Within Boltzmann equation in r²SCAN+U, orthorhombic Fe2GeO5 (space group Pnnm) (temperature: 300) is found to have a mean relative phonon linewidth at 300 K (r2SCAN+U) of 2.5 % and a coherence fraction κC/κL at 300 K (r2SCAN+U, BTE) of 10.28 %.
Within Boltzmann equation in r²SCAN+U, monoclinic CuCdMn2O6 (space group C2/m) (temperature: 300) is found to have a mean relative phonon linewidth at 300 K (r2SCAN+U) of 1.3 % and a coherence fraction κC/κL at 300 K (r2SCAN+U, BTE) of 2.85 %.
rhombohedral Mg4VO5 (space group R-3m) (temperature: 300) was studied in Boltzmann equation in r²SCAN+U, where its mean relative phonon linewidth at 300 K (r2SCAN+U) equals 0.7 % and its coherence fraction κC/κL at 300 K (r2SCAN+U, BTE) equals 1.94 %.
francisite-type YCu3O2(SeO3)2Cl was studied in Boltzmann equation in r²SCAN+U, where its mean relative phonon linewidth at 300 K (r2SCAN+U) equals 9.4 %.
antipovite (Cu5O2(PO4)2) (temperature: 300) was studied in Boltzmann equation in r²SCAN+U, where its mean relative phonon linewidth at 300 K (r2SCAN+U) equals 5.8 % and its r2SCAN+U coherence fraction κC/(κP + κC) at 300 K equals 32.16 %.
Gd3CuO6 (space group P-1) (temperature: 300) was studied in Boltzmann equation in r²SCAN+U, where its mean relative phonon linewidth at 300 K (r2SCAN+U) equals 2.6 % and its coherence fraction κC/κL at 300 K (r2SCAN+U, BTE) equals 12.82 %.
rhombohedral NaNi2IO6 (space group R-3) (temperature: 300) was studied in Boltzmann equation in r²SCAN+U, where its mean relative phonon linewidth at 300 K (r2SCAN+U) equals 1.7 % and its coherence fraction κC/κL at 300 K (r2SCAN+U, BTE) equals 2.59 %.
orthorhombic Zn2Ni11O13 (space group Immm) was studied in Boltzmann equation in r²SCAN+U, where its mean relative phonon linewidth at 300 K (r2SCAN+U) equals 1.9 %.
cubic In3VO6 (space group Ia-3) (temperature: 300) was studied in Boltzmann equation in r²SCAN+U, where its mean relative phonon linewidth at 300 K (r2SCAN+U) equals 4.9 % and its r2SCAN+U coherence fraction κC/(κP + κC) at 300 K equals 43.1 %.
ZnNi9O10 (space group P-1) was studied in Boltzmann equation in r²SCAN+U, where its mean relative phonon linewidth at 300 K (r2SCAN+U) equals 1.7 %.
Within Boltzmann equation in r²SCAN+U, cubic BaCu3O4 (space group Pm-3n) is found to have a mean relative phonon linewidth at 300 K (r2SCAN+U) of 14.2 %.